Calculations on As1 Ca1 F1 Ru1(100) surface (space group P4/nmm) (4.0 Å thick film) with HSE06 hybrid DFT yield a CBM depth below vacuum of 3.7 eV. With DFT (PBEsol), we obtain for the (100) surface of RbAgGaF6 (space group C2) (11.5 Å film) a CBM depth below vacuum of 7.1 eV. Calculations on Cl6 Co1 Li1 Rb2(11-20) surface (space group P-3m1) (13.7 Å thick film) with r2SCAN meta-GGA yield a CBM depth below vacuum of 5.0 eV. Calculations on the (001) surface of Hg3ZrSe2Br6 (space group P21/c) (20.3 Å film) with r2SCAN meta-GGA yield a CBM depth below vacuum of 4.5 eV. Calculations on the (11-20) surface of 2H-YCuO2 (space group P63/mmc) (7.0 Å film) with r2SCAN+D3(BJ) yield a CBM depth below vacuum of 1.7 eV. Calculations on the (100) surface of In3N2P (space group Imm2) (7.4 Å film) with HISS yield a CBM depth below vacuum of 4.1 eV. With DFT (PBEsol), we obtain for Ca2 F1 P1(010) surface (space group Pmmn) (4.2 Å thick film) a CBM depth below vacuum of 1.9 eV. With r2SCAN meta-GGA, we obtain for the (110) surface of NaTaN2 (space group I-42d) (15.0 Å film) a CBM depth below vacuum of 2.6 eV. Calculations on a (001)-oriented surface of lithium superoxide (LiO<sub>2</sub>) (space group Pbca) (11.0 Å thick film) with SCAN yield a CBM depth below vacuum of 4.7 eV. Calculations on Al1 Co1 La2 O6(11-20) surface (space group R-3) (8.0 Å thick film) with HSE06 hybrid DFT yield a CBM depth below vacuum of 3.8 eV. With HSE06 hybrid DFT, we obtain for the (001) surface of Ba2NbN3 (space group C2/c) (19.7 Å film) a CBM depth below vacuum of 1.3 eV. With r2SCAN meta-GGA, we obtain for Fr1 Hg1 Li1 Se2(100) surface (space group I-4m2) (4.4 Å thick film) a CBM depth below vacuum of 3.0 eV. With v2-sregTM, we obtain for Ac1 La1 S4(010) surface (space group Cm) (10.3 Å thick film) a CBM depth below vacuum of 2.7 eV. With r2SCAN meta-GGA, we obtain for a two-dimensional structure of titanium disulfide (TiS<sub>2</sub>) (space group P6<sub>3</sub>mc) (1 monolayer) a CBM depth below vacuum of 5.8 eV. Calculations on Au1 Co1 Na2 O4(010) surface (space group Amm2) (9.0 Å thick film) with HSE06 hybrid DFT (remark: not the ground state) yield a CBM depth below vacuum of 3.1 eV. Calculations on Ag2 Ca1 S2(11-20) surface (space group P-3m1) (6.2 Å thick film) with TM yield a CBM depth below vacuum of 3.7 eV. Calculations on a (001)-oriented surface of calcium carbonate (CaCO<sub>3</sub>) (space group P-1) (12.5 Å thick film) with DFT (PBEsol) yield a CBM depth below vacuum of 1.5 eV. Calculations on Mg1 O4 Zn3(010) surface (space group P2<sub>1</sub>/m) (7.5 Å thick film) with EV93 yield a CBM depth below vacuum of 3.8 eV. With HSE06 hybrid DFT, we obtain for a (010) film of MgCd4Se5 (about 9 Å thick ({110} on the underlying cubic axes), with Te for the outermost Se) a CBM depth below vacuum of 3.6 eV. With DFT (PBEsol), we obtain for Ge1 O6 Si2(010) surface (space group C2/c) (11.1 Å thick film) a CBM depth below vacuum of 3.4 eV. Calculations on the (11-20) surface of MnSb2O6 (space group P-31m) (7.8 Å film) with r2SCAN meta-GGA yield a CBM depth below vacuum of 5.9 eV. Calculations on the (001) surface of NaScGe2O6 (space group C2/c) (8.0 Å film) with DFT (PBEsol) yield a CBM depth below vacuum of 4.2 eV. With HSE06 hybrid DFT, we obtain for As1 Ga1 In1 Sb1(110) surface (space group P222<sub>1</sub>) (8.6 Å thick film) a CBM depth below vacuum of 3.6 eV. With BEEF-vdW, we obtain for a (110)-oriented surface of germanium ditelluride (GeTe<sub>2</sub>) (space group I-42d) (10.3 Å thick film) a CBM depth below vacuum of 4.9 eV.